DFT results

| crystal | symmetry | case | functional | remark | result |
|---|---|---|---|---|---|
| BaCuB2O5 | C2 | neutral O vacancy (site 1 of 3), 27-atom cell, from the pure elements | optB88-vdW | doubtful: it includes the strain energy of another functional's geometry | E$_{f}$ 5.7 eV |
| Al4 As1 P3 | Amm2, orthorhombic | under -1.2% of biaxial strain in the (001) plane | HSE06@PBE | - | calculated maximum gap around the Fermi energy 1.878 eV; calculated HOMO-LUMO gap 1.878 eV |
| Ge1 Pd2 Si1(100) surface | Pmn2$_{1}$, orthorhombic | 7.0 Å film | PBEsol | - | electronic DOS in a window of about ±0.2 eV centered on the Fermi energy 0.355 states/eV per atom |
| Ca1 Ir3 O8 Sr1 | R3m, rhombohedral | - | LAK | doubtful: it includes the strain energy of another functional's geometry | heat of formation -1.7 eV/atom |
| C16 Zr$_{2}$Fe(101) surface | - | 4.2 Å film | PBEsol | - | workfunction 3.7 eV |
| Al2 As1 Ga2 P3(010) surface | Cm, monoclinic | 5.9 Å film | HSE06@PBE | - | calculated band gap 1.2 eV |
| Al1 B3 P4 | P$\bar{4}$3m, cubic | - | SCAN | - | volume per atom 14 Å^3/atom |
| As4 Os1 Ru1(110) surface | P2/m, monoclinic | 8.0 Å film | PBE | - | average nearest-neighbor distance 2.412 Å; slab thickness d between the centres of the outermost atoms 6.071 Å; separation of the closest pair of atoms 2.385 Å |